* beta-gallium oxide, Rh_Ga defect, octahedral Ga site, neutral: r2SCAN Rh self-force constant along the softest principal axis 30.6 eV/Å², on-site force constant of Rh along the intermediate principal axis 36.8 eV/Å², maximum principal value of the onsite force-constant tensor Φ_ii of the rhodium atom 37.9 eV/Å²